Simulation summary

We ran rev-vdW-DF2 on the reaction chain-C6* → 2 CCC* on Ru(0001) (chain-C6: a chain of bare carbon atoms) and found that its length of the breaking C-C bond at the TS is 1.90 Å, its ν_imag of the transition state (magnitude, slab frozen) is 508 cm^-1, its transition-state net Bader charge of the adsorbate is -1.86 e and its ΔZPE‡ (forward) is -0.06 eV.
When cyclo[CCCH2CHCCCHCH2](ads) → CCHCH2CCCH2CHC(ads) on Rh(211) is calculated with rev-vdW-DF2, the length of the breaking C-C bond at the TS is 1.94 Å, the ν_imag of the transition state (magnitude, slab frozen) is 555 cm^-1, the transition-state net Bader charge of the adsorbate is -0.78 e and the ΔZPE‡ (forward) is -0.06 eV.
We ran rev-vdW-DF2 on CCHCHC(ads) → CHCHC(ads) + C(ads) on Mo(321) and found that its length of the breaking C-C bond at the TS is 2.08 Å, its ν_imag of the transition state (magnitude, slab frozen) is 306 cm^-1, its transition-state net Bader charge of the adsorbate is -2.36 e and its ΔZPE‡ (forward) is -0.05 eV.
When the reaction CCH2CH2C* → 2 CH2C* on Ir(111) is calculated with rev-vdW-DF2, the length of the breaking C-C bond at the TS is 2.67 Å, the ν_imag of the transition state (magnitude, slab frozen) is 293 cm^-1, the transition-state net Bader charge of the adsorbate is -0.49 e and the ΔZPE‡ (forward) is -0.15 eV.
We ran rev-vdW-DF2 on the dissociation step *CCCCC → *CCC + *C2 on the (111) facet of NiSi terminated by both Ni and Si and found that its length of the breaking C-C bond at the TS is 2.01 Å, its ν_imag of the transition state (magnitude, slab frozen) is 286 cm^-1, its transition-state net Bader charge of the adsorbate is -4.21 e and its ΔZPE‡ (forward) is -0.07 eV.
When the reaction cyclo[CCHCHCHCH]* → CHCHCHCHC* on Al/Ni-terminated NiAl(110) is calculated with rev-vdW-DF2, the length of the breaking C-C bond at the TS is 2.08 Å, the ν_imag of the transition state (magnitude, slab frozen) is 344 cm^-1, the transition-state net Bader charge of the adsorbate is -1.60 e and the ΔZPE‡ (forward) is -0.07 eV.
When the reaction C2* → 2 C* on Ni-terminated δ-Ni2Si(100) (axes b < a < c) is calculated with rev-vdW-DF2 (remark: the surface itself rearranges), the length of the breaking C-C bond at the TS is 2.20 Å, the ν_imag of the transition state (magnitude, slab frozen) is 284 cm^-1, the transition-state net Bader charge of the adsorbate is -1.67 e and the ΔZPE‡ (forward) is -0.05 eV.